DFT results

We ran DD-PBE0 on O-site vacancy in a low-density amorphous InGaZnO4 model (5.24 g/cm³) (simulation cell of 168 atoms, sample ID 6, Fermi level at the conduction band bottom, energies vs. ½O2) (remark: a learned potential made the glass; not checked against measurements; corrected for the glass's own relaxation) and found that its lowest formation energy plus long-range migration barrier (charge +2) is 5.70 eV.